First-principles data

Formula	Symmetry	System	Method	Remark	Result
CsVCl6	No. 12	(010) slab, 6.9 Å film	HSE03	doubtful: it includes the strain energy of another functional's geometry	surface energy γ 0.02 J m⁻²
Pd7ZnAs2Te2	No. 139	Bi_As, 1 in 4	DFT (r2SCAN)	-	a 3.944 Å; unit-cell edge length c 29.70 Å; average distance from the impurity site to the 5 nearest atoms 2.679 Å; volume change per atom 2.098 %
Zr6Zn5In	No. 71	(001) slab, 6.5 Å film	DFT (r2SCAN)	-	surface energy γ 1.74 J m⁻²
LiCuAg2ZrSe4	No. 111	-	SevenNet-0 (machine-learned potential)	-	formation enthalpy -0.70 eV per atom
PdAu7	Fm-3m	-	DFT (PBEsol)	-	DOS near EF (about ±0.4 eV) 0.280 states/eV per atom
Ca2MgZn3	P63/mmc	neutral Mg vacancy, 36-atom cell, from the pure elements	DFT (r2SCAN)	-	E_form 1.26 eV
YbCd2Sb2	P-3m1	neutral He interstitial, 30-atom cell	MS-B86bl	4f levels left out	calculated E_LUMO − E_HOMO 0.141 eV
Nb4Sn3	I4/mmm	-	DFT (r2SCAN)	-	DOS near EF (about ±0.4 eV) 0.546 states/eV per atom
InAlBSb3	No. 8	(010) slab, 8.3 Å film	DFT-LDA	-	calculated min. direct gap 0.391 eV
In6P3AsSb2	No. 6	neutral As_In (site 4 of 6), 24-atom cell	sX-LDA	doubtful	net spin magnetisation per cell 0.250 μB; maximum local spin moment 0.042 μB
Sc2Zn3Al	No. 194	(10-10) slab, 4.5 Å film	rev-vdW-DF2	-	work function Φ 3.75 eV
MgY2Sc	No. 99	(110) slab, 9.9 Å film	DFT (r2SCAN)	-	surface energy γ 1.01 J m⁻²
CsPtF6	No. 166	-	PET-MAD-S 1.6 (machine-learned potential)	-	bulk modulus 18 GPa
Ta4N5	I4/m	(100) surface, 13.6 Å film	r2SCAN+SOC	-	work function Φ 2.90 eV
ordered GaP0.6As0.4	No. 44	(100) slab, 3.9 Å film	hybrid DFT (HSE06)	-	valence band maximum below the vacuum level 5.92 eV
Ta3IrRh2	No. 123	(101) slab, 11.0 Å film	DFT (PBEsol)	-	DOS near EF (about ±0.2 eV) 0.734 states/eV per atom
ordered CoAs0.25Sb0.75	No. 25	Ga_Sb (site 2 of 3), 1 in 12	DFT (r2SCAN)	-	DOS near EF (about ±0.4 eV) 0.661 states/eV per atom
PdPtOCl2	No. 15	-	DFT (r2SCAN)	-	average distance between Pd and its 2 nearest neighbours 2.028 Å; average distance between Pt and its 2 nearest neighbours 2.027 Å
brownmillerite Ca2Al2O5	-	Se_O (site 3 of 3), 1 in 20	OFR2	doubtful: it includes the strain energy of another functional's geometry	substitutional energy 4.49 eV
HfNb2TiO8	Cmm2	-	DFT (PBEsol)	without LO-TO splitting	highest phonon wavenumber at q = 0 (without LO–TO splitting) 679 cm⁻¹
WPt6Ni	No. 123	-	DFT (r2SCAN)	doubtful	DOS spin polarization near EF -25.55 %; maximum local spin moment 0.963 μB
ordered Ga0.8Al0.2P0.2Sb0.8	No. 160	Si_Ga (site 3 of 4), 1 in 12	N12	-	DOS near EF (about ±0.4 eV) 0.174 states/eV per atom
ordered Sc0.4In0.2Ga0.4N	No. 12	(100) slab, 10.4 Å film	hybrid DFT (HSE06)	-	calculated energy band gap 1.32 eV
Cd3Zn3S4Se2	No. 5	(100) slab, 18.1 Å film	hybrid DFT (HSE06)	-	E_vac − E_CBM 3.96 eV
GaAl2N3	No. 9	-	MACE-MPA-0+D3(BJ) (machine-learned potential)	-	formation enthalpy -1.24 eV per atom
YbGa	Pm-3m	(110) surface, 5.0 Å film	DFT (PBEsol)	doubtful: two programs disagree under PBEsol	DOS near EF (about ±0.2 eV) 0.838 states/eV per atom
ordered BaAgAs0.5Sb0.5	No. 187	-	r2SCAN+D3(BJ)-ATM	-	calculated min. direct gap 0.149 eV
YTaAl	No. 129	neutral Ta_Al, 24-atom cell	DFT (PBEsol)	-	DOS near EF (about ±0.4 eV) 0.944 states/eV per atom
ordered ZnSn0.5Si0.5N2	No. 82	neutral Sn_Zn (site 1 of 2), 40-atom cell, from the pure elements	hybrid DFT (HSE06)	doubtful: it includes the strain energy of another functional's geometry	E_form 4.17 eV
Hf3Ti2Pt3	No. 193	neutral V_Pt, 32-atom cell	OFR2	-	DOS near EF (about ±0.4 eV) 0.964 states/eV per atom
Zr2Pt3Se10	No. 12	atomically thin sheet, 1 layer	DFT-LDA	-	calculated min. direct gap 0.689 eV
1T-TiS2	No. 164	Ir_Ti, 1 in 9	optB88-vdW	doubtful: it includes the strain energy of another functional's geometry	substitutional energy 3.51 eV